First-principles data

Crystal	Symmetry	System	Method	Remark	Result
tetragonal ordered Hf0.5Zr0.5SiO4	I-4m2, no. 119	-	DFT (r2SCAN)	-	distance to the convex hull 0.0 meV per atom; cohesive energy of the solid 7.11 eV atom⁻¹; density 5.78 g cm⁻³; formation energy with SOC -3.435 eV atom⁻¹
monoclinic CuCoF5	C2/c, no. 15	-	r2SCAN+U	has imaginary modes	most imaginary phonon frequency -42 cm-1; max. phonon frequency 689 cm-1; maximum longitudinal phonon frequency at the Gamma point 689 cm-1
tetragonal SnGeMoO6	P42nm, no. 102	-	DFT (r2SCAN)	-	rms displacement of O along c at 298 K 0.063 angstrom; rms vibrational amplitude of oxygen in a direction perpendicular to c at 298 K 0.074 angstrom
CaCuCrS3	P21/m	-	DFT (r2SCAN)	without LO-TO splitting	highest phonon wavenumber at q = 0 (without LO–TO splitting) 324 cm-1
cubic HfW2O8	-	-	DFT (r2SCAN)	signs depend on the cell's orientation	second-order nonlinear coefficient d14 -0.50 pm/V
Li5AlO4	Pmmn	-	DFT (r2SCAN)	-	O rms displacement from equilibrium along a, ⟨u_a²⟩^(1/2), at 298 K 0.078 angstrom; rms displacement of O along the b axis at 298 K 0.081 angstrom; rms displacement of O along c at 298 K 0.079 angstrom
orthorhombic BaBAsS4	Pnma, no. 62	temperature: 300 K	r2SCAN+rVV10	-	median mean free path of heat-carrying phonons 19 nm; median group velocity v_g of the heat carriers 2.0 km s⁻¹; median lifetime of heat-carrying phonons 8.8 ps
orthorhombic ZrGeTeSe3	Cmc21, no. 36	electrons as charge carriers	HSE06+SOC	-	thermopower S with 1e+18 carriers/cm³ at 600 K -586 uV/K; thermopower S with 1e+19 carriers/cm³ at 600 K -389 uV/K; thermopower S with 1e+20 carriers/cm³ at 600 K -205 uV/K; thermopower S with 1e+21 carriers/cm³ at 600 K -62 uV/K
rhombohedral Zn3Ga2Se6	R3, no. 146	-	DFT (r2SCAN)	-	largest linear electro-optic coefficient 3.97 pm/V; max. electro-optic FOM (n³r) 67.2 pm/V; largest electro-optic n³r normalised to the permittivity along the field 6.54 pm/V
Eu2Cu6P5	I4/mmm	-	DFT (r2SCAN)	-	1D u_rms(Eu) at 0 K 0.034 angstrom; 1D u_rms(Cu) at 0 K 0.051 angstrom; 1D u_rms(P) at 0 K 0.049 angstrom
trigonal ordered Ba1.5Sr0.5GeO4	P-3m1, no. 164	electrons as charge carriers	r2SCAN+SOC	-	maximum power factor per unit relaxation time (PF/τ) at 300 K 2.6 ×10¹⁰ W/(m K² s); maximum power factor per unit relaxation time (PF/τ) at 600 K 7.2 ×10¹⁰ W/(m K² s); maximum power factor per unit relaxation time (PF/τ) at 900 K 13 ×10¹⁰ W/(m K² s)
SrSnSeS	Pmm2	holes	r2SCAN+SOC	The undoped crystal's own electrons and holes change the coefficient by 10 μV/K or more up to 10¹⁸ per cm³ at 600 K and up to 10¹⁹ at 900 K, and the second set's often at heavier doping and lower temperature too. Those values hang on the gap, and on giving electrons and holes the same relaxation time. r2SCAN usually makes a gap too narrow. HSE06 gives these bands a gap of 0.47 eV	thermopower S with 1e+18 carriers/cm³ at 900 K 139 uV/K; thermopower S with 1e+19 carriers/cm³ at 900 K 285 uV/K; thermopower S with 1e+20 carriers/cm³ at 900 K 174 uV/K
orthorhombic FeCoAl12	Amm2, no. 38	-	DFT (r2SCAN)	without LO-TO splitting	highest phonon wavenumber at q = 0 (without LO–TO splitting) 463 cm-1
AgAlTe2	I-42d	holes	r2SCAN+SOC	-	maximum PF/τ at 300 K with a Seebeck coefficient of at least 100 μV/K in magnitude 5.8 ×10¹⁰ W/(m K² s)
Cu2CdSnTe2S2	Fmm2	-	r2SCAN+rVV10	-	vibrational free energy at 50 K 26 meV per atom; vibrational free energy at 100 K 20 meV per atom; vibrational free energy at 200 K -5 meV per atom; vibrational free energy at 298 K -40 meV per atom; vibrational free energy at 600 K -192 meV per atom; vibrational free energy at 1000 K -454 meV per atom
orthorhombic SrYAl3O7	Cmm2, no. 35	-	DFT (r2SCAN)	signs depend on the cell's orientation	second-order nonlinear coefficient d32 0.31 pm/V; second-order nonlinear coefficient d33 -0.28 pm/V; second-order nonlinear coefficient d31 -0.23 pm/V